Calculated properties

[PBEsol] wurtzite beryllia, substitutional ruthenium on the beryllium site, 5.56% Ru doping: M_tot per cell = 2.002 μB, maximum local spin moment = 1.403 μB